Crystal, Symmetry, System, Functional, Remark, Result
Zr2ScIr6Co3, C2/m, -, r²SCAN, doubtful: the cell and its end members may not have kept one structure, energy of mixing from ZrIr2Co and ScIr2Co in the P4/mmm structure -23.88 meV/atom
Sc3InO, Pm-3m, -, HSE06, -, density of states within about 0.4 eV of the Fermi level 0.567 states/eV per atom
Cr2InCl6(11-20) surface, P-31m, film thickness 9.3 Å, r²SCAN, -, largest spin moment on one atom 3.358 μB
Ti2VSn, P4/mmm, -, PBEsol+SOC, -, density of states within about 0.2 eV of the Fermi level 0.816 states/eV per atom
SrCu2In5, C2/m, "(001) surface, 8.1 Å film", BEEF-vdW, -, density of states within about 0.2 eV of the Fermi level 0.469 states/eV per atom
Ba2CN2Br2, C2/m, -, PBEsol, doubtful, hole mass (harmonic mean over directions) 2.034 m_e
InAlPAs(0 1 0) surface, Cm, film thickness 10.2 Å, PBEsol, -, ionization potential 5.28 eV
Ca2LaIr(0 1 0) surface, Pnma, film thickness 14.4 Å, r²SCAN, -, surface energy 0.57 J/m²
Mo3VS6Se2, P3m1, "neutral vanadium-on-S antisite defect (site 6 of 6), 36-atom simulation cell", LDA, -, density of states within about 0.4 eV of the Fermi level 0.399 states/eV per atom; spin polarisation near the Fermi level 2.87 %; net spin moment of the cell 5.371 μB; largest spin moment on one atom 2.399 μB
InSnSb, F-43m, -, r²SCAN, -, lattice constant a 7.290 Å; density 6.092 g/cm³; mean distance to the nearest neighbour 3.157 Å; mean distance from Sb to its 4 nearest neighbours 3.157 Å
Heusler GdCu2In(1 1 0) surface, -, film thickness 9.3 Å, PBEsol, -, mean distance to the nearest neighbour 2.752 Å; distance between the film's outermost nuclei 7.546 Å; shortest distance between two atoms 2.724 Å
La2Y2Ge2O, I4/mmm, "Cl atom occupying an O lattice site (Cl_O), on 1 of 5 sublattice sites", PBEsol, "doubtful: the average over energy may be far from the value at the Fermi level itself, and can even change the other way", density of states within about 0.4 eV of the Fermi level 0.764 states/eV per atom
caesium ozonide(1 0 0) surface, P21/c, film thickness 11.6 Å, LDA, doubtful: it includes the strain energy of another functional's geometry, surface energy 0.11 J/m²
Zr3Mn2Zn, P4/mmm, "(110) surface, 9.0 Å film", MS1, -, net magnetic moment 0.43 μB per atom
SrYZn2Ga2, P-3m1, "(11-20) surface, 8.9 Å film", HSE06, -, density of states within about 0.2 eV of the Fermi level 0.424 states/eV per atom
MgSc2GeO6, R3, -, MACE-MPA-0 (machine-learned potential), -, elastic constant C44 84.05 GPa; Poisson's ratio (Hill average) 0.266